Crystal	Symmetry	Case	Functional	Remark	Result
ordered In0.25Al0.75P	P-43m, no. 215	Ir atom occupying an Al lattice site, ordered alloy	r2SCAN with HSE06 band edges	spin-orbit coupling matters here, and is left out; less sure for a partly filled d or f shell; a charge may not be stable; the host's gap may be too narrow	ε(-/2-) − E_v 2.22 eV; E_c − ε(-/2-) 0.18 eV
rhombohedral yttrium oxyfluoride	R-3m, no. 166	Cd atom occupying an Y lattice site	r2SCAN with HSE06 band edges	a charge may not be stable; the host's gap may be too narrow; the carriers probably lie mostly on the host's atoms; this method missed its lab check	ε(0/-) − E_v 1.24 eV; E_c − ε(0/-) 5.40 eV
extra Tl atom in fluorosilicate glass (SiOF) with 7% F	-	lowest-energy site per supercell, averaged over supercells	DFT-r2SCAN	not checked against measurements; the glass is a bond-switching model; a charge between them is left out, as it didn't stay on the guest; inside a band	ε(3+/+) − E_v -1.74 eV
C on N's site beside a vacancy of N in free-standing monolayer h-BN	-	-	rev-vdW-DF2	such values missed their lab check	ε(+/0) − E_v -0.10 eV; (+1/0) charge transition level relative to the vacuum level -6.07 eV; ε(0/-) − E_v 3.96 eV; (0/-1) charge transition level relative to the vacuum level -2.02 eV
interstitial Co in amorphous Ta2O5	-	lowest-energy site per supercell, averaged over supercells	r2SCAN+rVV10 on r2SCAN geometries	not checked against measurements; a learned potential made the glass; charge or spin leaves the guest in some cells; an electronic state is unsure	ε(+/0) − E_v 3.51 eV
an extra Ni atom in borophosphosilicate glass with three B and two P to 14 Si	-	mean over cells' lowest sites	PBEsol on r2SCAN geometries	not checked against measurements; the glass is a bond-switching model; this method may prefer other sites	ε(+/0) − E_v 3.33 eV; ε(0/-) − E_v 3.64 eV
Cl on S's site beside Cl on S's site across the layer in free-standing monolayer 2H-WS2	-	-	DFT-HSE06	such values missed their lab check	ε(2+/+) − E_v 0.45 eV; E_c − ε(2+/+) 1.92 eV; (+2/+1) charge transition level relative to the vacuum level -5.67 eV; ε(+/0) − E_v 1.32 eV; E_c − ε(+/0) 1.04 eV; (+1/0) charge transition level relative to the vacuum level -4.80 eV
ordered AlSb0.5As0.5	P-4m2, no. 115	Co atom occupying an Al lattice site, ordered alloy	r2SCAN+rVV10 with HSE06 band edges	spin-orbit coupling matters here, and is left out; less sure for a partly filled d or f shell; this method missed its lab check	ε(0/-) − E_v 0.55 eV; E_c − ε(0/-) 0.78 eV
α-quartz silica	-	complex of a Sn atom occupying a Si lattice site and a Ge atom occupying a Si lattice site, spin-polarized, total moment 0 μB at charge state 0 and 1 μB at charge state -1	DFT-HSE06	the same atoms are lower as another defect	ε(0/-) − E_v 6.08 eV; E_c − ε(0/-) 1.74 eV
argutite (germania)	-	Nb atom occupying a Ge lattice site, spin-polarized, total moment 0 μB at charge state +1 and 1 μB at charge state 0	DD-r2SCAN	-	ε(+/0) − E_v 3.38 eV; E_c − ε(+/0) 1.62 eV
gallium nitride	-	complex of H at an interstitial site and a Sn atom occupying a Ga lattice site, total magnetic moment 0 μB for q = +2 and 1 μB for q = +1, metastable configuration at q = +2	DFT-r2SCAN	one charge is never the lowest (negative U); the pair isn't bound at some charges; this method missed its lab check	ε(2+/+) − E_v 1.72 eV; E_c − ε(2+/+) 0.64 eV
indium phosphide	-	complex of a vacant P site and a Be atom occupying an In lattice site, global-minimum configuration found for each charge state	DD-r2SCAN	-	ε(2+/0) − E_v 0.46 eV; pressure dependence of the (+2/0) level above E_V, d(E_T − E_V)/dP -101 meV/GPa; rate of change with pressure of E_C − E_T for the (+2/0) level 189 meV/GPa